First-principles data

shorted HfO2 FeCAP (Pca21 phase, (001) orientation) with RuAl(110) on both sides, 8 cation planes thick, CsCl-type RuAl strained to fit the film, abrupt single-domain model, polarization counted from cubic fluorite, polarized from bottom to top, with one O moved from the film's outermost layer into the electrode at the bottom interface, one per 79 Å², neutral cell | r²SCAN+rVV10 (remark: not checked against measurements) | relaxed distance from the displaced O to its nearest Al neighbor: 1.81 Å